Simulation summary

- PbLa<sub>2</sub>SnO<sub>6</sub> (space group R3): HSEsol+SOC softest optical mode frequency at q = 0 (negative if unstable) 86.75 cm⁻¹
- diindium pentatelluride(I): rVV10 softest optical mode frequency at q = 0 (negative if unstable) 17.02 cm⁻¹
- La<sub>3</sub>YO (space group Pm-3m), external pressure of 1.5 GPa: r²SCAN softest optical mode frequency at q = 0 (negative if unstable) 86.79 cm⁻¹
- Ca<sub>2</sub>HgNSb (space group P4/mmm): HSE softest optical mode frequency at q = 0 (negative if unstable) 33.53 cm⁻¹
- AgGaCl<sub>3</sub>Br (space group P1): r²SCAN softest optical mode frequency at q = 0 (negative if unstable) 26.69 cm⁻¹
- MgTi<sub>2</sub>Cr (space group P4/mmm): HSE softest optical mode frequency at q = 0 (negative if unstable) 114.4 cm⁻¹
- Y<sub>3</sub>PtZn<sub>2</sub> (space group P4/mmm): HSE softest optical mode frequency at q = 0 (negative if unstable) 68.95 cm⁻¹
- LiZrNO (space group P-6m2): GGA-PBEsol softest optical mode frequency at q = 0 (negative if unstable) 228.9 cm⁻¹, one-third of the trace of the high-frequency dielectric tensor 5.706, long-wavelength index of refraction (isotropic average) 2.389
- ZnIrF6 (space group R-3): r²SCAN softest optical mode frequency at q = 0 (negative if unstable) 136.4 cm⁻¹
- Ga<sub>4</sub>Al<sub>2</sub>BAs<sub>7</sub> (space group R3m): GGA-PBEsol softest optical mode frequency at q = 0 (negative if unstable) 36.01 cm⁻¹
- LiCa<sub>2</sub>PSe (space group P4/mmm): PET-OMat-S (machine-learned potential) softest optical mode frequency at q = 0 (negative if unstable) -83.17 cm⁻¹
- Y<sub>2</sub>NBi (space group P4/nmm), ε<sub>biax</sub> = +2% in the (110) plane, all other strains zero: GGA-PBEsol softest optical mode frequency at q = 0 (negative if unstable) 46.79 cm⁻¹
- La2PtCu (space group Amm2), -2.4% biaxial strain in the (100) plane: HSE softest optical mode frequency at q = 0 (negative if unstable) 69.30 cm⁻¹
- ordered ZrS<sub>0.5</sub>Se<sub>0.5</sub>Te (space group P3m1), uniaxially strained by -0.8% along [11-20]: rVV10 softest optical mode frequency at q = 0 (negative if unstable) 18.95 cm⁻¹
- CrNi<sub>4</sub> (space group I4/m), cell parameters taken from MoNi<sub>4</sub>: HSE softest optical mode frequency at q = 0 (negative if unstable) 137.5 cm⁻¹
- Rh<sub>5</sub>Zn (space group P4/mmm), ε<sub>biax</sub> = +1.6% in the (001) plane: r²SCAN softest optical mode frequency at q = 0 (negative if unstable) 91.54 cm⁻¹
- germanium ditelluride (space group P4<sub>1</sub>2<sub>1</sub>2): HSE softest optical mode frequency at q = 0 (negative if unstable) 27.13 cm⁻¹
- ZrAl<sub>2</sub>Si (space group Cmcm): GGA-PBEsol softest optical mode frequency at q = 0 (negative if unstable) 130.2 cm⁻¹, total EPC strength λ 0.329, electron mean free path at 300 K 8.606 nm
- cobalt monoboride (space group Cmcm): HISS softest optical mode frequency at q = 0 (negative if unstable) 150.3 cm⁻¹
- InTe (space group Fm-3m), +1.2% biaxial strain in the (111) plane: MACE-MPA-0 (machine-learned potential) softest optical mode frequency at q = 0 (negative if unstable) 62.98 cm⁻¹
- Hf<sub>2</sub>ZrPb<sub>3</sub> (space group Cmmm): HISS softest optical mode frequency at q = 0 (negative if unstable) 57.95 cm⁻¹
- cesium dibromoiodate(I) (space group R-3m): PBEsol+D4 softest optical mode frequency at q = 0 (negative if unstable) 44.50 cm⁻¹, one-third of the trace of the high-frequency dielectric tensor 4.166, long-wavelength index of refraction (isotropic average) 2.041, linear birefringence (e-ray index minus o-ray index) 0.639
- tetrataenite (NiFe), under +3.6% shear between [001] and [100]: r²SCAN softest optical mode frequency at q = 0 (negative if unstable) 208.5 cm⁻¹
- CsRbLi4BiSb (space group Pmm2), at 8 GPa: GGA-PBEsol softest optical mode frequency at q = 0 (negative if unstable) 52.79 cm⁻¹
- chalcopyrite silver aluminum disulfide, uniaxially strained by +2% along [001]: GGA-PBEsol softest optical mode frequency at q = 0 (negative if unstable) 36.86 cm⁻¹, one-third of the trace of the high-frequency dielectric tensor 6.149, long-wavelength index of refraction (isotropic average) 2.480, linear birefringence (e-ray index minus o-ray index) -0.046; vs measured: unstrained AgAlS2 (chalcopyrite, I-42d): refractive index 2.3
- half-Heusler ZrNiGe (space group F-43m), +3% biaxial strain in the (001) plane: GGA-PBEsol softest optical mode frequency at q = 0 (negative if unstable) 189.4 cm⁻¹, κ<sub>l</sub>,avg (300 K) 15.43 W m⁻¹ K⁻¹, κ<sub>L</sub> perpendicular to c at 300 K 14.59 W m⁻¹ K⁻¹, lattice thermal conductivity parallel to c (300 K) 17.12 W m⁻¹ K⁻¹, isotopically pure lattice thermal conductivity κ<sub>pure</sub> at 300 K, averaged over x, y and z 17.74 W m⁻¹ K⁻¹
- I<sub>2</sub>Br (space group C2), uniaxially strained by +2% along [010]: HSE06+D3 (remark: doubtful: it relaxed to a cell whose proportions differ from the given one's by over 8%) softest optical mode frequency at q = 0 (negative if unstable) 19.20 cm⁻¹
- ordered Mg<sub>0.25</sub>Cd<sub>0.75</sub>Se<sub>0.25</sub>Te<sub>0.75</sub> (space group P3m1): GGA-PBEsol softest optical mode frequency at q = 0 (negative if unstable) 23.92 cm⁻¹, κ<sub>l</sub>,avg (300 K) 3.653 W m⁻¹ K⁻¹, κ<sub>L</sub> perpendicular to c at 300 K 3.861 W m⁻¹ K⁻¹, lattice thermal conductivity parallel to c (300 K) 3.238 W m⁻¹ K⁻¹, isotopically pure lattice thermal conductivity κ<sub>pure</sub> at 300 K, averaged over x, y and z 3.717 W m⁻¹ K⁻¹
- SnPtO<sub>4</sub> (space group Cmmm): GGA-PBEsol softest optical mode frequency at q = 0 (negative if unstable) -90.13 cm⁻¹
- Y<sub>2</sub>Au<sub>2</sub>Zn (space group Cmmm): PET-MAD-S 1.6 (machine-learned potential) softest optical mode frequency at q = 0 (negative if unstable) 60.35 cm⁻¹
- HfGaZn (space group Imma): PET-OMat-S (machine-learned potential) softest optical mode frequency at q = 0 (negative if unstable) 69.45 cm⁻¹
- ordered Mg<sub>0.5</sub>Cd<sub>0.25</sub>Hg<sub>0.25</sub>Se (space group Pm): r²SCAN softest optical mode frequency at q = 0 (negative if unstable) 19.61 cm⁻¹